Q: What does DFT (r2SCAN) give for BaS$_6$SnZr$_2$ in Pmn2$_1$, No. 31?
A: The volume per atom is 24.2 Å3/atom.

Q: What does DFT (r2SCAN) give for F$_4$TiTl in P4/mmm, No. 123?
A: The crystallographic density D$_x$ is 5.40 g/cm³, the decomposition energy (negative if stable) is 37 meV per atom and the E$_{coh}$ is 4.80 eV/atom.

Q: What does DFT (r2SCAN) give for CuIMnSe in Cc, No. 9?
A: The total magnetic moment per atom is 0.00 μB per atom.

Q: What does DFT (PBE) give for AuCr in P4/mmm, No. 123?
A: The maximum local moment m$_{max}$ is 3.36 μB, the magnetization is 0.00 T, the modulus of the electron spin polarization P(E$_F$) is 0.0 % and the energetic preference for ferromagnetism over the lowest-lying alternative ordering is -430 meV per magnetic atom.

Task: estimate the DFT (r2SCAN) result for GaNi$_3$Ti$_2$ in P$\bar{3}$m1, No. 164.
Answer: maximum local moment m$_{max}$ 0.61 μB, magnetization 0.15 T, modulus of the electron spin polarization P(E$_F$) 18 % and energetic preference for ferromagnetism over the lowest-lying alternative ordering 18 meV per magnetic atom

Task: estimate the DFT (r2SCAN) result for AlBe$_4$Cu in P6$_3$mc, No. 186.
Answer: G 122 GPa and Young's modulus of elasticity 279 GPa

Q: What does r2SCAN+rVV10 give for CdLa$_2$O$_6$Pt in P2$_1$/c, No. 14?
A: The crystallographic density D$_x$ is 8.35 g/cm³, the decomposition energy (negative if stable) is -30 meV per atom and the E$_{coh}$ is 5.73 eV/atom.

Q: What does r2SCAN+rVV10 give for PdS$_4$Zr$_2$ in Pm, No. 6 (no spin)?
A: The crystallographic density D$_x$ is 4.78 g/cm³ and the E$_{coh}$ is 5.63 eV/atom.